Simulation summary

## Ca4SiGeO8 (space group Cmmm)
AM05 results
remark: doubtful: it includes the strain energy of another functional's geometry
enthalpy of formation: -2.69 eV/atom

## Y8CN3 (space group R-3m)
GGA-PBEsol results
density of states N(E) averaged over approximately E_F ± 0.4 eV: 0.806 states/eV per atom

## ScPd14Ag (space group P4/mmm), neutral missing Pd atom (v_Pd) (site 2 of 5), 32-atom simulation cell, with respect to the elemental phases
GGA-PBEsol results
energy of formation: 1.17 eV

## Ta3Nb4Rh, (110) film, about 9 Å thick, with V for the outermost Nb
GGA-PBEsol results
density of states N(E) averaged over approximately E_F ± 0.2 eV: 1.208 states/eV per atom
near-E_F spin polarization: 1.18 %
maximum spin magnetic moment on a single atom: 1.323 Bohr magnetons

## ScGaO3 (space group P6_3cm)
r²SCAN results
enthalpy of formation: -3.00 eV/atom

## ZrTi3Ta6Si8 (space group P1)
MACE-MPA-0 (machine-learned potential) results
VRH shear modulus G: 97.20 GPa
Young's modulus (Voigt–Reuss–Hill average): 249.2 GPa
max. Γ phonon freq. (computed cell): 471.6 cm^-1
energy of mixing ΔE_mix (reference states: Ti2Ta3Si4 and Zr2Ta3Si4, both in space group P21/c): 3.433 meV/atom
Voigt-Reuss-Hill Poisson ratio ν_VRH: 0.282
isotropic aggregate V_P: 6.011 km s⁻¹

## purple plague (AuAl2) (space group Fm-3m)
PET-OMat-S (machine-learned potential) results
enthalpy of formation: -0.44 eV/atom
experiment: formation enthalpy = -30.2 kcal/mol (298 K)

## Y2HfN3 (space group I4/mmm), (1 1 0) surface plane, film 9.5 angstroms in thickness
r²SCAN+SOC results
γ_surf: 1.14 J m-2

## Ba3ZrTi2O9 (space group Amm2), S atom occupying an O lattice site (S_O) (next to 1 Ti), 1 out of 18
N12-SX results
calculated widest band gap in the vicinity of the Fermi level: 3.229 eV
calculated HOMO-LUMO energy gap ΔE_HL: 3.229 eV

## MgCoNi2C (space group P4/mmm)
HSE12s results
density of states N(E) averaged over approximately E_F ± 0.4 eV: 0.337 states/eV per atom

## FeAs4 (space group C2/m)
LDA results
calculated electronic band gap: 0.00 eV

## rhombohedral BaBiO3, Ge atom occupying a Bi lattice site (Ge_Bi) (site 2 of 2), 1 out of 6
GGA-PBEsol results
density of states N(E) averaged over approximately E_F ± 0.4 eV: 0.114 states/eV per atom

## CuAuAgZn4 (space group P2/m)
r²SCAN results
mean nearest-neighbour (NN) distance of gold for a coordination number of 11: 2.766 angstrom
mean nearest-neighbour (NN) distance of copper for a coordination number of 11: 2.665 angstrom

## Fe3Pt (space group P6_3/mmc), (0001) surface plane, film 10.6 angstroms in thickness
GGA-PBEsol results
mean nearest-neighbour (NN) spacing: 2.554 angstrom
slab thickness between the outermost nuclei: 8.502 angstrom
shortest nearest-neighbor distance: 2.507 angstrom

## Zr4CoGa (space group P4/mcc), (101) surface, 4.1 Å film
vdW-DF3-opt1 results
density of states N(E) averaged over approximately E_F ± 0.2 eV: 1.308 states/eV per atom

## Nb2RhS6, 2D slab
LDA results
work function Φ: 6.18 eV

## Y3MoC3 (space group Cmcm), neutral missing Mo atom (v_Mo), 28-atom simulation cell, with respect to the elemental phases
r²SCAN+SOC results
remark: doubtful: it includes the strain energy of another functional's geometry
energy of formation: 5.33 eV

## Sm2MnNiO6 (space group P2_1/c)
PBEsol+DMFT results
largest local d moment surviving at long times in the paramagnet: 2.947 Bohr magnetons
max. d-shell μ_inst: 3.134 Bohr magnetons

## YSc4Pd5 (space group P4/mmm)
BEEF-vdW results
density of states N(E) averaged over approximately E_F ± 0.2 eV: 0.658 states/eV per atom

## Sc2NiAl4Ge2 (space group I4/mmm), (0 0 1) surface plane, film 9.3 angstroms in thickness
GGA-PBEsol results
work function Φ: 3.34 eV

## Hf4Pd (space group I4/mmm)
MVS results
calculated electronic band gap: 0.00 eV

## ordered W0.4Mo0.6Se2 (space group Cm)
HSE06+D3(BJ) results
calculated smallest valence-to-conduction band gap at the same k-point: 1.932 eV
hole eff. mass (directional harmonic avg.): 0.809 m_0
experiment: W0.4Mo0.6Se2 (alloy, P63/mmc): smallest direct gap = 1.55 eV (single crystal, 300 K, A exciton transition energy, exciton binding not added, piezoreflectance)

## TiCu7Al5 (space group C2), Si atom occupying an Al lattice site (Si_Al) (next to 6 Cu), 1 out of 10
GGA-PBEsol results
energy of substitution: -0.01 eV

## keithconnite (Pd20Te7), Mo atom occupying a Pd lattice site (Mo_Pd) (site 1 of 4), 1 out of 20
HSE results
density of states N(E) averaged over approximately E_F ± 0.4 eV: 0.360 states/eV per atom